According to r²SCAN+rVV10, MnWSiS6 (space group I222) has a volumetric mass density of 3.36 g/cc, a formation energy with respect to competing phases of 188 meV per atom and a cohesive energy Ec of 4.54 eV atom⁻¹.
At the r2SCAN meta-GGA level, Li₃NbO₃ (space group P3) shows a volumetric mass density of 4.21 g/cc, a formation energy with respect to competing phases of 71 meV per atom and a cohesive energy Ec of 5.08 eV atom⁻¹.
At the r2SCAN meta-GGA level, V₃MnB₈ (space group P6/mmm) shows a volumetric mass density of 5.20 g/cc, a formation energy with respect to competing phases of 35 meV per atom, a cohesive energy Ec of 6.20 eV atom⁻¹ and a D(EF) of 0.35 per eV per atom.
At the r²SCAN+U level, Ti2O3 (space group I41/amd) shows a volumetric mass density of 4.41 g/cc, a formation energy with respect to competing phases of 172 meV per atom and a D(EF) of 0.14 per eV per atom. As measured, Ti2O3 (trigonal, R-3c) has a density of 4.6 g/cm³.
At the r²SCAN+U level, NiHf₂O₆ (space group P-1) shows a volumetric mass density of 8.61 g/cc and a formation energy with respect to competing phases of 65 meV per atom.
At the r2SCAN meta-GGA level, Ti₂NiGe₂ (space group C2/m) shows a volumetric mass density of 6.75 g/cc, a formation energy with respect to competing phases of 84 meV per atom, a cohesive energy Ec of 4.99 eV atom⁻¹ and a D(EF) of 0.58 per eV per atom.
According to r²SCAN+U, CaAgCoF₆ (space group C2/c) has a volumetric mass density of 4.20 g/cc and a formation energy with respect to competing phases of 62 meV per atom.
At the r2SCAN meta-GGA level, FeRuO₄ (space group P2₁/c) shows a volumetric mass density of 5.91 g/cc, a formation energy with respect to competing phases of -3 meV per atom and a cohesive energy Ec of 5.05 eV atom⁻¹.
According to r²SCAN+rVV10, Hg₃BeS₄ (space group P2/c) has a volumetric mass density of 7.09 g/cc, a formation energy with respect to competing phases of 95 meV per atom and a cohesive energy Ec of 2.70 eV atom⁻¹.
According to r²SCAN+rVV10, cubic disilver oxide (space group Pn-3m) has a volumetric mass density of 7.28 g/cc and a cohesive energy Ec of 3.19 eV atom⁻¹. Experimentally, it has a density of 7.143 g/cm³ (cubic, 289.8 K) and a cohesive energy of 2.92 eV per atom (heats of formation).
At the r²SCAN+U level, Sr₄Ni₂O₇ (space group C2/m) shows a volumetric mass density of 5.38 g/cc, a formation energy with respect to competing phases of 12 meV per atom and a D(EF) of 0.07 per eV per atom.
According to DFT (PBEsol), TaCr₂C₂P (space group P6₃/mmc) has a volumetric mass density of 8.96 g/cc, a formation energy with respect to competing phases of 106 meV per atom and a D(EF) of 0.43 per eV per atom.
At the r²SCAN+rVV10 level, Ti2SnSe6 (space group P-31m) shows a volumetric mass density of 5.35 g/cc, a formation energy with respect to competing phases of 66 meV per atom, a cohesive energy Ec of 4.23 eV atom⁻¹ and a D(EF) of 0.19 per eV per atom.
At the r2SCAN meta-GGA level, NaTiVO5 (space group P21/c) (no spin) shows a volumetric mass density of 3.36 g/cc and a cohesive energy Ec of 5.89 eV atom⁻¹.
According to r2SCAN meta-GGA, ZrMoGa₃ (space group P-1) has a volumetric mass density of 7.86 g/cc, a formation energy with respect to competing phases of 82 meV per atom, a cohesive energy Ec of 4.34 eV atom⁻¹ and a D(EF) of 0.36 per eV per atom.
At the r²SCAN+rVV10 level, Rb₂(NH₂)Cl (space group Pmc2₁) shows a volumetric mass density of 3.18 g/cc, a formation energy with respect to competing phases of 18 meV per atom and a cohesive energy Ec of 3.11 eV atom⁻¹.
At the r2SCAN meta-GGA level, Nb₃In (space group P4/mmm) shows a volumetric mass density of 8.67 g/cc, a cohesive energy Ec of 5.51 eV atom⁻¹ and a D(EF) of 0.542 per eV per atom.
According to r2SCAN meta-GGA, Na₄MoSe₅ (space group P-1) has a volumetric mass density of 4.02 g/cc, a formation energy with respect to competing phases of 121 meV per atom and a cohesive energy Ec of 3.14 eV atom⁻¹.
According to r²SCAN+rVV10, GeRu₂O₇ (space group Pnma) has a volumetric mass density of 5.83 g/cc, a formation energy with respect to competing phases of 86 meV per atom and a cohesive energy Ec of 4.98 eV atom⁻¹.
At the r2SCAN meta-GGA level, BaSrY₂S₅ (space group Pnma) shows a volumetric mass density of 3.91 g/cc, a formation energy with respect to competing phases of 45 meV per atom and a cohesive energy Ec of 5.42 eV atom⁻¹.
According to r²SCAN+rVV10, Hg₅GaP₂O (space group P-1) has a volumetric mass density of 9.28 g/cc, a formation energy with respect to competing phases of 80 meV per atom, a cohesive energy Ec of 2.25 eV atom⁻¹ and a D(EF) of 0.15 per eV per atom.
According to r2SCAN meta-GGA, dititanium carbide (space group Fd-3m) has a volumetric mass density of 4.47 g/cc, a formation energy with respect to competing phases of 5 meV per atom, a cohesive energy Ec of 6.41 eV atom⁻¹ and a D(EF) of 0.38 per eV per atom.
According to r²SCAN+rVV10, TiV₂S₇ (space group P2₁/m) has a volumetric mass density of 3.38 g/cc, a formation energy with respect to competing phases of 27 meV per atom, a cohesive energy Ec of 4.71 eV atom⁻¹ and a D(EF) of 0.16 per eV per atom.
At the r²SCAN+rVV10 level, NbCO₄ (space group Cmm2) shows a volumetric mass density of 2.94 g/cc, a formation energy with respect to competing phases of 160 meV per atom and a cohesive energy Ec of 6.38 eV atom⁻¹.